DFT results

AlInB6N6P2 (space group C2) was studied in HSE06+D3(BJ), where its calculated band gap equals 2.8 eV.

BaCuO4 (space group P-1) was studied in PBEsol+U (remark: doubtful), where its electron effective mass equals 2.80 m_e.

Within DFT (PBEsol), the (100) surface of TlAlPo2 (space group I4/mcm) (8.6 Å film) is found to have an electron affinity of 4.5 eV.

Within MGGAC, a neutral hafnium vacancy (site 2 of 2) in Hf2NbCr2C5 (space group No. 160) (simulation box of 40 atoms) is found to have a density of states within about 0.4 eV of the Fermi level of 0.321 states/eV per atom, a spin polarisation near the Fermi level of 33.60 %, a net spin moment of the cell of 15.92 μB and a largest spin moment on one atom of 2.400 μB.

Pt5NiCu6(001) (space group No. 71) (17.1-Å-thick slab) was studied in HSE06 hybrid DFT (remark: doubtful: a missing or small moment may come from starting with too little spin, or none), where its density of states within about 0.2 eV of the Fermi level equals 0.470 states/eV per atom.

Within DFT (PBEsol), Ti2Pt6CuAg3 (space group No. 8) is found to have a volume of 15 Å³/atom.

Within DFT (PBEsol), BaSrFe2Rh2P4 (space group C222) is found to have a volume of 18 Å³/atom.

Within PBEsol+DMFT, Co2Ag3Al3(010) (space group No. 8) (4.3-Å-thick slab) is found to have a largest lasting moment of a d shell in the paramagnet of 1.549 μB, a largest instantaneous moment of a d shell of 1.811 μB and a mass enhancement of the quasiparticles of 3.382.

BaCuAs (space group No. 198) was studied in r²SCAN+D4, where its calculated widest gap near the Fermi level equals 1.005 eV and its calculated gap between filled and empty levels equals 1.005 eV.

LuScMn4C4 (space group F222) was studied in DFT-LDA (remark: doubtful: it includes the strain energy of another functional's geometry), where its energy of mixing from ScMn2C2 and LuMn2C2 in the Fddd structure equals 2.304 meV/atom.

Within PET-OMAD-S (machine-learned potential), chlorine at the selenium position (site 4 of 6) in Pt5Se6Te4 (space group No. 156) (1/18 substitution) (remark: doubtful: it includes the strain energy of another functional's geometry) is found to have a substitution energy of 0.5 eV.

Rb2NaP (space group No. 194) was studied in BLYP, where its formation energy equals -0.4 eV/atom.

Within r²SCAN+rVV10, TiCoNiZn(100) (space group No. 119) (7.7-Å-thick slab) is found to have a surface energy of 2.6 J/m2.

The (110) surface of FeRh5Ga4 (space group P4/mmm) (6.3 Å film) was studied in r²SCAN+rVV10, where its work function equals 4.9 eV.

Lithium at the gallium position (next to 8 Ga and 1 Ge) in Ga8Ge (space group No. 12) (1/24 substitution) was studied in HSE06 hybrid DFT (remark: doubtful), where its substitution energy equals -0.6 eV.

Within HSE06+D3, a sheet of TiSnPtS6 (space group R3) (2 layers) is found to have a cleavage energy of 0.3 J/m2.